DFT results

AlB2-type scandium diboride, (10-11) surface plane, slab thickness = 17.1 Å / r²SCAN / surface energy γ 2.4 J/m2
TaCo2 (Fd-3m), Mn substituting for Ta, 12.5% Mn / mBEEF / density of states within about 0.4 eV of the Fermi energy 0.895 states/eV per atom / degree of spin polarisation around EF 0.21 % / cell spin magnetic moment 24.45 Bohr magnetons / maximum local spin moment 3.614 Bohr magnetons
PtS5SeSn2, neutral Vac_S (site 3 of 5) in a sheet, 27-atom host supercell, chemical potentials taken from the elemental phases / MACE-MPA-0+D3(BJ) (machine-learned potential) / formation energy 1.8 eV
BrH2ISr2 (P4mm), S_Br, 1/4 substitution / HSE / unit cell dimension a 4.243 angstrom / unit-cell parameter c 8.088 angstrom / average nearest-neighbor distance at the 8-coordinate dopant site 3.066 angstrom / ΔV/V (per-atom volumes) -1.661 %
S5SiY6 (C2/m), In_Y (site 1 of 2), 1/18 substitution / r2SCAN+D3(BJ)-ATM / substitution energy 3.5 eV
Au4NiZn3 (P4/mmm), neutral Vac_Au (next to 6 Au, 4 Ni and 4 Zn), 32-atom host supercell, chemical potentials taken from the elemental phases / PET-OMAD-S (machine-learned potential) / formation energy 1.1 eV
Bi2Ge2Se5 (Cm) / GGA-PBEsol (remark: doubtful: the gap is so narrow that the bands may be inverted) / electron effective mass m* 0.16 mₑ
cesium octahydridotriborate (CsB3H8) (Cmcm), neutral Vac_H (site 1 of 3), 72-atom host supercell, chemical potentials taken from the elemental phases / SevenNet-l3i5 (machine-learned potential) / formation energy 0.6 eV
BaBiLi (P4/nmm), neutral Vac_Ba, 24-atom host supercell, chemical potentials taken from the elemental phases / vdW-DF (remark: doubtful: it includes the strain energy of another functional's geometry) / formation energy 3.1 eV
Fe4Nb5Si4 (I4/m), neutral Fe_Nb (12-fold site), 26 atoms/cell / r²SCAN / density of states within about 0.4 eV of the Fermi energy 0.581 states/eV per atom / degree of spin polarisation around EF -8.43 % / cell spin magnetic moment 21.87 Bohr magnetons / maximum local spin moment 2.596 Bohr magnetons
In3Sn (P4/mmm), neutral Vac_Sn, 32 atoms/cell / HSE (remark: doubtful) / density of states within about 0.4 eV of the Fermi energy 0.433 states/eV per atom
ordered Cd0.6Zn0.4Te0.6Se0.4 (Cm) / WC / formation energy -0.4 eV/atom
CrGeO4 (I41md) / PET-OMat-S (machine-learned potential) (remark: without LO-TO splitting) / highest optical phonon frequency at Γ 735 cm-1
As2AuTi6 (P-62m), (10-10) surface plane, slab thickness = 12.1 Å / r²SCAN / density of states within about 0.2 eV of the Fermi energy 1.127 states/eV per atom
Ba2Ca7 (P-31m), (10-11) surface plane, slab thickness = 10.1 Å / GGA-PBEsol / surface energy γ 0.5 J/m2
Ca2MnI6, Ag substituting for Mn in a sheet, 1 in 4 / HSE (remark: doubtful: the cell's symmetry or starting geometry may have kept it from a lower structure) / CBM depth below vacuum 6.4 eV
Y4HfN5 (I4/m) / r2SCAN+rVV10 / density of states within about 0.4 eV of the Fermi energy 0.136 states/eV per atom
AlBGa2P4 (P3m1), S_P (next to 1 Al and 3 Ga), 1/16 substitution / MACE-MPA-0 (machine-learned potential) / substitution energy -0.4 eV
In2PbF4, neutral Pb vacancy in a sheet, 28-atom cell / r2SCAN+rVV10 (remark: doubtful) / cell spin magnetic moment 2 Bohr magnetons / maximum local spin moment 0.165 Bohr magnetons
CsCl-type CuPd, Al_Cu, 1/16 substitution / HSE / density of states within about 0.4 eV of the Fermi energy 0.220 states/eV per atom
Mg2Cd3HgS6 (Cm), neutral S vacancy (next to 3 Cd and 1 Mg), 36-atom cell, from the pure elements / LDA (remark: doubtful: it includes the strain energy of another functional's geometry) / formation energy 3.2 eV
Ag3Al2Zn3 (C2/m), (010) surface plane, slab thickness = 11.4 Å / r²SCAN / mean nearest-neighbor separation 2.651 angstrom / film thickness (nucleus to nucleus) 9.321 angstrom / minimum interatomic distance 2.568 angstrom
BiO8Pd6 (Fm-3m), neutral Bi_Pd, 30 atoms/cell / r²SCAN / average outward breathing displacement of the defect's nearest neighbours 0.004 angstrom / maximum change in position of a host atom 0.056 angstrom
Fe2Ni3Pt5 (C2/m) / GGA-PBEsol / volume 13 Å3/atom
AgCo2Ni (P4/mmm), Al_Ni, 1/8 substitution / vdW-DF2 / density of states within about 0.4 eV of the Fermi energy 1.305 states/eV per atom / degree of spin polarisation around EF -72.03 % / cell spin magnetic moment 28.8 Bohr magnetons / maximum local spin moment 1.686 Bohr magnetons
TaMoS2Se2 (Pmc21), sheet, 2 layers / r2SCAN+rVV10 / density of states within about 0.2 eV of the Fermi energy 0.459 states/eV per atom
Pb4SnS5 (C2/m) / PET-OMAD-S (machine-learned potential) / bulk modulus B0 53 GPa
Ag2GaSnSr (Imm2), (010) surface plane, slab thickness = 6.7 Å / r²SCAN / mean nearest-neighbor separation 2.788 angstrom / film thickness (nucleus to nucleus) 5.201 angstrom / minimum interatomic distance 2.553 angstrom
AuGe2Zr2 (P4/mbm), Hf_Zr, 1/12 substitution / OFR2 (remark: doubtful: it includes the strain energy of another functional's geometry) / substitution energy 0.4 eV
GdTlSe2 (R-3m) / HSEsol / net magnetic moment μ 1.8 μB per atom
AgCdF6La (P-6) / GGA-PBEsol / volume 13 Å3/atom
GeNi7 (P-6m2), Co_Ni (site 1 of 3), 7.14% Co doping / PBEsol+SOC / density of states within about 0.4 eV of the Fermi energy 1.319 states/eV per atom / cell spin magnetic moment 6.22 Bohr magnetons / maximum local spin moment 1.785 Bohr magnetons / largest orbital moment magnitude on any atom 0.093 Bohr magnetons